guanajuatite (bismuth selenide), Nd-for-Bi substitution, site 4c at 0.01 0.25 0.17 by HSE (remark: 4f levels left out) → transition level above valence band (+2/0) 0.54 eV, transition level below conduction band (+2/0) 0.99 eV
Ba3(BO3)P in P63/mmc, #194, vacancy on the B sublattice, in the growth that favours it most by r²SCAN with HSE06 band edges (remark: further charges may be stable) → formation energy with Fermi level in mid gap 5.39 eV